Computed values

crystal  system  theory  remark  result
amorphous multicomponent oxide with In, Ga and Zn cations in a mole ratio of 3:1:2  In atom (with a share of the trapped electrons; neighbours O at 2.24, 2.26, 2.29, 2.30 and 2.34 Å; nearest metal Ga at 2.61 Å; 2.34 Å from the defect) at interstitial H (charge -1; as a hydroxyl; nearest metals In at 2.3 Å, In at 2.4 Å, In at 2.4 Å, In at 2.8 Å and In at 2.9 Å)  r2SCAN  such values missed their lab check, which had only other elements; a learned potential made the glass; it may ionize in a larger cell; metals trap two of the electrons, and in HSE06 such forms are almost never as stable as charge +1  indium-115 quadrupolar coupling C_Q -180 MHz; EFG asymmetry parameter η 0.14
InGaZnO₄ in the amorphous state  In atom (bonded to 5 O; 3.98 Å from the defect) at an O vacancy (charge +2; the missing O was bonded to 2 In and 1 Zn; nearest metals Zn at 2.0 Å, In at 2.1 Å, In at 2.3 Å, Zn at 2.7 Å and Zn at 3.1 Å)  LAK on r²SCAN geometries  such values missed their lab check, which had only other elements; a learned potential made the glass  indium-115 quadrupolar coupling C_Q 329 MHz
amorphous multicomponent oxide with In, Ga and Zn cations in a mole ratio of 4:2:3  In atom (bonded to 5 O; 3.84 Å from the defect) at an O vacancy holding one H (charge +1; as H on metal; the missing O was bonded to 3 In and 1 Zn; nearest metals In at 1.9 Å, Zn at 2.0 Å, In at 2.5 Å, In at 3.1 Å and Zn at 3.5 Å)  LAK on r²SCAN geometries  such values missed their lab check, which had only other elements; a learned potential made the glass  indium-115 quadrupolar coupling C_Q 264 MHz
amorphous multicomponent oxide with In, Ga and Zn cations in a mole ratio of 2:1:1  In atom (bonded to 5 O; 3.69 Å from the defect) at an O vacancy (charge +2; the missing O was bonded to 3 In; nearest metals In at 2.2 Å, In at 2.5 Å, Ga at 2.7 Å, Zn at 2.7 Å and Zn at 2.8 Å)  r2SCAN  such values missed their lab check, which had only other elements; a learned potential made the glass; includes a lasting rearrangement of the glass  indium-115 quadrupolar coupling C_Q -297 MHz; EFG asymmetry parameter η 0.43
amorphous In-Ga-Zn oxide (In:Ga:Zn = 1:2:1)  In atom (with a share of the trapped electrons; neighbours O at 2.07, 2.11, 2.20, 2.23 and 2.32 Å; nearest metal In at 2.76 Å; 2.04 Å from the defect) at an O vacancy (charge 0; the missing O was bonded to 3 In; nearest metals In at 1.8 Å, In at 2.0 Å, In at 2.6 Å, Ga at 3.4 Å and Ga at 4.0 Å)  r2SCAN  such values missed their lab check, which had only other elements; a learned potential made the glass; includes a lasting rearrangement of the glass  indium-115 quadrupolar coupling C_Q 214 MHz; EFG asymmetry parameter η 0.65
In₂O₃ in the amorphous state  In atom (bonded to 7 O; 3.60 Å from the defect) at an O vacancy holding one H (charge +1; as H on metal; the missing O was bonded to 3 In; nearest metals In at 1.9 Å, In at 2.0 Å, In at 2.9 Å, In at 3.6 Å and In at 3.7 Å)  HSE06 on r²SCAN geometries  such values missed their lab check, which had only other elements; a learned potential made the glass  indium-115 quadrupolar coupling C_Q 132 MHz